Calculated properties

Compound	Space group	Method	L* (CIELAB colour)	CIE a*	Yellowness (b*)	CIELAB chroma C*
rhombohedral Li₃Ga₂	R3̄m, #166	r2SCAN	74	0.00	-5	5